GGA-PBEsol predicts that the Σ3 (111)[1-10] symmetric tilt CSL boundary in CsCl-type RhAl with Rh substituted by P (one solute per 0.61 nm² of boundary area) (remark: not checked against measurements; the solute relaxes over 1 Å off that site) has a segregation energy from a substitutional site in bulk RhAl (negative if bound) (most stable site) of -2.09 eV.